DFT results

## CaY2Ni3Sb3 [#44]
GGA-PBE results
magnetic moment per atom: 0.00 μB per atom